Within harmonic transition-state theory on optB88-vdW//rev-vdW-DF2, the surface reaction HCOOH(ads) + Br(ads) → HCOO(ads) + HBr(ads) on Mo(110) (remark: the same calculation in rev-vdW-DF2 missed its lab check on barriers) is found to have a log10 of the forward rate constant in s⁻¹ (200 °C, per site at unit coverages) of -1.3, a log10 of the forward rate constant in s⁻¹ (300 °C, per site at unit coverages) of 1.2, a log10 of the forward rate constant in s⁻¹ (400 °C, per site at unit coverages) of 3.0 and a log10 of the backward rate constant in s⁻¹ (300 °C, per site at unit coverages) of 12.2.
an O vacancy occupied by two H in amorphous In-Ga-Zn oxide with In:Ga:Zn = 2:1:3 (average over sites) was studied in HISS (remark: a learned potential made the glass; not checked against measurements), where its lowest single-hop barrier (charge 0, H moves among the metals) equals 0.65 eV.
IrH(CO)<sub>4</sub>* dissociation to Ir(CO)<sub>4</sub>* + H* at the (111) surface of iridium was studied in harmonic transition-state theory on optB88-vdW//rev-vdW-DF2 (remark: the same calculation in rev-vdW-DF2 missed its lab check on barriers; a ligand is bound by another atom than usual; it probably has a faster way to split; only an estimate, as no saddle converged; a reactant or product has no intact minimum), where its log10 of the backward rate constant in s⁻¹ (300 °C, per site at unit coverages) equals 8.6.
monoclinic (P21/c) ZrO2 with Se on 6.25% of the anion sites (unstrained Zr<sub>32</sub>O<sub>60</sub>Se<sub>4</sub> supercell) was studied in r2SCAN+rVV10, where its mean Bader charge of Zr equals 2.64 e, its mean Bader charge of O equals -1.34 e and its mean Bader charge of Se equals -1.04 e.
Be/Ge co-substituted wurtzite AlN with cation-site fractions of 8.33% Be and 8.33% Ge (no applied stress, one SQS realization with cell contents Al<sub>40</sub>Be<sub>4</sub>Ge<sub>4</sub>N<sub>48</sub>) was studied in DFT (LDA), where its static permittivity perpendicular to c (at fixed strain) equals 8.52 and its static permittivity along c (at fixed strain) equals 10.11.
Within DFT (r2SCAN), an O atom (bonded to 4 In; to 3 In without the defect; 3.70 Å from the defect) at an O vacancy holding one H (charge -1; as H on metal; the missing O was bonded to 1 In, 1 Ga and 2 Zn; nearest metals Zn at 1.8 Å, In at 2.0 Å, Ga at 2.2 Å, Zn at 2.3 Å and In at 3.4 Å) in melt-quenched amorphous InGaZnO<sub>4</sub> (quench rate 270 K/ps) (remark: not checked against measurements; a learned potential made the glass; it may ionize in a larger cell; metals trap two of the electrons, and in HSE06 such forms are almost never as stable as charge +1; includes a lasting rearrangement of the glass; without the cell's charged background, about 0.2 eV higher per unit of positive charge; with the core hole its sign may differ) is found to have an initial-state O 1s binding-energy shift (relative to its element's mean in the defect-free film) of -0.17 eV and an initial-state O 1s binding-energy shift (relative to the same atom without the defect) of -0.06 eV.
Within transition-state theory on HSE06-D3(BJ)//r2SCAN+rVV10, the reaction [C2H3O2]* + WF6 → F* + [C2H3O2]WF5 at a full inhibitor layer of acetic acid (bound by AcOH + OH* → C2H3O2* + H2O; 3.4 per nm²) on amorphous SiO<sub>2</sub> surface with an OH density of 4.1 nm⁻² (lateral cell area 1.45 nm², under 10 Pa of gas) (remark: not checked against measurements; one patch of a glass that a learned potential made; the slab has a lower form; with estimated vibrations) is found to have a Arrhenius activation energy of desorption of the gaseous product (400 °C) of 1.05 eV and a log10 of the rate constant of desorption of the gaseous product in s⁻¹ (400 °C) of 12.2.
Within ωB97M-V//ωB97X-D3(BJ), the gas-phase ion-pair formation e⁻ + PhNMe2 → C8H10N⁺ (SMILES [CH2]N(C)c1ccccc1) + H⁻ + e⁻ (parent molecule: N,N-dimethylaniline) (remark: not checked against measurements) is found to have a thermochemical threshold energy at 0 K of 8.63 eV.
the sublimation In2(mmp)2(Me)4(s) → In2(mmp)2(Me)4(g) (P21/c molecular crystal with 2 formula units in the primitive unit cell) was studied in rev-vdW-DF2 (remark: this method missed its lab check on differences between like compounds; this functional's sublimation energies depend on the pseudopotentials), where its static sublimation energy (no vibrations) equals 120.5 kJ/mol, its sublimation enthalpy at 298 K (estimated as the static energy minus 2RT) equals 115.6 kJ/mol, its energy to separate the crystal into unrelaxed molecules equals 124.2 kJ/mol and its energy change of a free molecule on relaxing from its shape in the crystal equals -3.7 kJ/mol.
polar orthorhombic (Pca21) ZrO2 with S on 6.25% of the anion sites (stress-free, Zr32O60S4 cell) was studied in hybrid DFT (HSE06) (remark: not checked against measurements), where its lattice constant a equals 5.317 Å, its lattice constant b equals 5.143 Å and its lattice constant c equals 5.105 Å.
Within DFT (PBEsol), the band of the rock of PH2 bonded to Si (one mode per cell) at the reacting site after the step PH3(g) → PH2* + H* (at an adatom and the nearest rest atom (bare Si and bare Si)) on clean Si(111)-2×2 with adatoms (in-plane cell area of 1.5 nm²) (remark: not checked against measurements; the product may have lower forms; rough, from few k-points) is found to have an infrared intensity (per cell, summed over both in-plane directions) of 83 km/mol.
A Ga atom (neighbours O at 1.80, 1.86, 1.87 and 1.87 Å; nearest metal Ga at 2.99 Å; 2.43 Å from the defect) at interstitial H (charge +1; as a hydroxyl; nearest metals Ga at 2.4 Å, Ga at 2.4 Å, Ga at 2.7 Å, Ga at 2.7 Å and Ga at 2.7 Å) in amorphous Ga2O3 was studied in LAK ΔSCF on r2SCAN geometries (remark: not checked against measurements; a learned potential made the glass; without the cell's charged background, about 0.2 eV higher per unit of positive charge), where its core-level Ga 2p binding-energy shift (relative to its element's mean in the defect-free film) equals 0.21 eV.
Within RPBE//rev-vdW-DF2, H–N bond cleavage in adsorbed NH, leaving H* and N*, on TaSi<sub>2</sub>(10-12) with Si termination (remark: the surface itself rearranges) is found to have an activation barrier from the adsorbed reactant of 1.52 eV.
Within DFT (r2SCAN), an In atom (bonded to 5 O at 2.08 to 2.44 Å) in In<sub>2</sub>O<sub>3</sub> (amorphous) (melt-quench model no. 3, without defects) (remark: such values missed their lab check, which had only other elements; a learned potential made the glass) is found to have a quadrupole coupling C_Q of ¹¹⁵In of -159 MHz and a field-gradient asymmetry η of 0.25.
a substitutional chlorine impurity (Cl_O) in amorphous In-Ga-Zn-O of composition In:Ga:Zn = 2:1:1 (O site, original bond lengths Ga–O 1.87 Å, Zn–O 2.00 and 2.09 Å, In–O 2.06 Å, E<sub>F</sub> at the CBM, referenced to ½Cl<sub>2</sub> and ½O<sub>2</sub>) was studied in HSE06 (relaxed in HSE06) (remark: a learned potential made the glass; not checked against measurements; one site in one model; may include the glass's own relaxation), where its formation energy (charge +1) equals 2.48 eV and its formation energy (charge -1) equals 3.63 eV.
L12 ZrRh<sub>3</sub> was studied in r2SCAN + Boltzmann transport with electron-phonon scattering (remark: this method missed its lab check), where its phonon-limited resistivity at 295 K equals 11.7 μΩ cm and its electron mean free path at 295 K, as ρλ over the phonon-limited resistivity equals 6.26 nm.